{"formula": "BaInFeF6", "sg": "P3m1", "xc": "LDA+U", "magnetic moment [μB per atom]": 0.56}
{"formula": "KVF2Cl2", "sg": "P4/mmm", "xc": "HSE03", "largest spin moment on one atom [μB]": 1.646}